DFT results

At the DFT (PBEsol) level, FeNiO2 (space group C2/m) (-2.25% uniaxial strain along [010]) shows a largest Ni–ligand distance in the first coordination shell of 2.095 Å and an average strain perpendicular to the loading direction of 0.744 %.
According to DFT (PBE), Li₂NiZrO₄ (lithium nickel zirconium oxide) (space group No. 12) ([010] axis strained uniaxially by -0.8%) has a largest Ni–ligand distance in the first coordination shell of 2.134 Å and an average strain perpendicular to the loading direction of 0.169 %.
At the DFT (PBE) level, Co₃Ni₂Si₁₀ (cobalt nickel silicide) (space group No. 12) (-1.2% isotropic strain within the (001) plane) shows a largest Ni–ligand distance in the first coordination shell of 2.365 Å and an out-of-plane strain normal to (001) of 1.257 %.
According to DFT (PBE), Ni₂GeSi (space group No. 11) (under an applied pressure of 2 GPa) has a largest Ni–ligand distance in the first coordination shell of 2.857 Å and a volume change of -1.309 %.
According to DFT (LDA), intermetallic Fe₃CoNi₈ (space group No. 10) (-1.5% isotropic strain within the (010) plane) has a largest Ni–ligand distance in the first coordination shell of 2.449 Å and an out-of-plane strain normal to (010) of 1.735 %.
At the DFT (PBEsol) level, Ni₂CoPtGe₂Si₂ (space group No. 6) (-0.5% isotropic strain within the (010) plane) shows a largest Ni–ligand distance in the first coordination shell of 2.806 Å and an out-of-plane strain normal to (010) of 0.740 %.
According to DFT (PBE), FeCo₂NiB₂ (iron cobalt nickel boride) (space group No. 8) (+2% isotropic strain within the (001) plane) (remark: doubtful) has a largest Ni–ligand distance in the first coordination shell of 2.725 Å.
According to DFT (PBE), MnP-type nickel monosilicide (+2% isotropic strain within the (001) plane) has a largest Ni–ligand distance in the first coordination shell of 2.740 Å and an out-of-plane strain normal to (001) of -1.767 %.
According to DFT (PBE), intermetallic Mn₇FeNi₈ (space group No. 69) has a largest Ni–ligand distance in the first coordination shell of 3.088 Å.
At the DFT (PBE) level, PtPd₂NiGe₄ (platinum palladium nickel germanide) (space group No. 6) (-0.75% isotropic strain within the (001) plane) shows a largest Ni–ligand distance in the first coordination shell of 2.551 Å and an out-of-plane strain normal to (001) of 0.923 %.
At the DFT (PBE) level, intermetallic Fe₂Co₂Ni (space group No. 12) (under an applied pressure of 2.5 GPa) shows a largest Ni–ligand distance in the first coordination shell of 2.501 Å and a volume change of -1.273 %.
At the DFT (PBEsol) level, orthorhombic nickel germanide (space group No. 62) (+3% isotropic strain within the (001) plane) shows a largest Ni–ligand distance in the first coordination shell of 2.829 Å and an out-of-plane strain normal to (001) of -3.528 %.